Computed values

bare tetragonal SrTiO3(001), SrO-ended, ordered monolayer of C6H6O (R-OH → RO* + H*, R = phenyl, H* on a surface anion), 3.3 molecules/nm², 1 per cell | optB88-vdW on rev-vdW-DF2 geometries (remark: this kind of calculation missed its lab check; such changes were mostly too negative) | work function change upon coating (vacuum level shift, no band bending): 2.14 eV
an N vacancy near the interface of Al2SiO5 on GaN(0001), 6.2 Å into the GaN from interface 2, the N face, (000-1), of GaN against Al2SiO5, total charge +2, reaction: H in the N vacancy → the vacancy + H on a nearby anion | hybrid DFT (HSE06) (remark: one path at one site in one model; the products have a lower arrangement; not checked against measurements) | reverse reaction barrier: 0.92 eV | reaction energy (negative = exothermic): 1.39 eV
2H-WSe2 (P63/mmc) with C on 2.08% of the Se sites (6.7×10²⁰ cm⁻³), bulk layered crystal, periodic array of neutral dopants, at the undoped r2SCAN+rVV10 lattice, no spin-orbit coupling | LAK on r2SCAN+rVV10 geometries (remark: not checked against measurements; the valence band edge is ill-defined) | calculated mean energy of the in-gap impurity band above the valence band maximum: 0.60 eV | calculated offset from the valence band maximum to the bottom of the in-gap dopant band: 0.58 eV | calculated top of the impurity band in the band gap, measured from the valence band maximum: 0.65 eV | in-gap impurity band filling: 0.0 % | percentage carbon character of the dopant-induced band in the gap: 17 % | percentage of the dopant-induced band in the gap residing on the atoms next to carbon: 10 %
monoclinic As2Se3 in P2_1/c, Ni_As, Wyckoff site 4e with 3 Se neighbors at an average distance of 2.42 Å, under the growth conditions most favorable to the defect, Δμ_Ni = -0.76 eV and Δμ_As = -0.11 eV relative to the elemental phases | r2SCAN+rVV10 with HSE06 band edges (remark: the defect may not keep this charge in a larger cell; not checked against measurements) | formation energy at the VBM for charge state +2: 1.52 eV
amorphous oxide with a metal composition of In:Ga:Zn = 2:1:2, Ga atom (bonded to 4 O; 3.20 Å from the defect) at an O vacancy holding one H (charge +1; as H on metal; the missing O was bonded to 2 In and 1 Ga; nearest metals In at 2.0 Å, Ga at 2.0 Å, In at 2.1 Å, Ga at 3.2 Å and Zn at 3.6 Å) | LAK on r2SCAN geometries (remark: such values missed their lab check; a learned potential made the glass; includes a lasting rearrangement of the glass) | NQCC C_Q for Ga-71: 31.0 MHz
monoclinic ZrO2 in P21/c, interstitial N, net spin 1 μB at charge -2 and 0 μB at charge -3 | HISS (remark: one charge is never the lowest (negative U); such values missed their lab check) | vertical photoluminescence energy for electron capture at charge -2: 0.74 eV | vertical optical transition energy for electron ionization at q = -3: 4.50 eV
BPSG oxide with atomic ratios B/Si = 3/14 and P/Si = 2/14 (simulation cell Si28B6P4O75), reaction P-O + CH3OH → P-OCH3 + H-O of one molecule with one P-O bond, single representative site, bond length 1.57 Å, bond angle 163° at the leaving O, nearest neighbors 4 O for the attacked P and 1 P and 1 Si for the leaving O | r2SCAN+rVV10 (remark: this method missed its lab check on reaction energies; the glass is a bond-switching model) | Gibbs free energy of reaction at 25 °C with each gas at 1 bar: 0.64 eV | Gibbs free energy of reaction at 400 °C with each gas at 1 bar: 1.36 eV | Gibbs free energy of reaction at 900 °C with each gas at 1 bar: 2.27 eV
Mo(CH2CHCH2)Cp(CO)2 adsorbed on Mo(321) precovered with 10.8 H per nm², 1.67 nm² surface supercell | r2SCAN+rVV10//rev-vdW-DF2 (remark: the same calculation in rev-vdW-DF2 missed its lab check on clean surfaces; an adsorbate's ring lies on the surface, and has nearly left its metal) | E_ads (negative if bound): -3.57 eV
aqueous [CuF3(H2O)3], octahedral, triplet | ωB97M-V/SMD//B3LYP-D4 with no outer waters | Cu charge in Knizia's intrinsic atomic orbital scheme: 1.83 e | mean IAO charge of the coordinated fluorine atoms: -0.72 e | average IAO charge per water ligand: 0.11 e | intrinsic atomic orbital (IAO) charge of the most positive hydrogen: 0.441 e | unpaired spin population on the Cu atom: 1.15
polar orthorhombic (Pca21) ZrO2 with Sr on 6.25% of the cation sites and W on 6.25% of the cation sites, stress-free, one quasi-random Zr28Sr2W2O64 cell, single domain, axis 1 the long one and 3 along the polarization as counted from fluorite | DFT (r2SCAN) (remark: not checked against measurements) | C11: 204 GPa | C22: 330 GPa | C33: 328 GPa | C23: 99 GPa | C13: 47 GPa | C12: 71 GPa
a-TiO2, reaction Ti-O + H2S → Ti-SH + H-O of one molecule with one Ti-O bond, for one representative 2.17 Å Ti–O bond, attacked Ti coordinated by 6 O, leaving O by 3 Ti, at 102° and 112° to the breaking bond | r2SCAN+rVV10 (remark: this method missed its lab check on reaction energies; a learned potential made the glass; other bonds change too; the search is unsure in glasses with a metal; the attacked bond doesn't fully break; includes a lasting rearrangement of the glass) | Gibbs free energy of reaction at 25 °C with each gas at 1 bar: 2.70 eV | Gibbs free energy of reaction at 400 °C with each gas at 1 bar: 3.40 eV | Gibbs free energy of reaction at 900 °C with each gas at 1 bar: 4.29 eV
the gas-phase dissociative ionization e⁻ + Mn(NH2)(CO)3 → Mn(NH2)(CO)2⁺ + CO + 2 e⁻ | PBE0-D3(BJ)//ωB97X-D3(BJ) (remark: not checked against measurements) | 0 K thermochemical limit for the reaction: 7.70 eV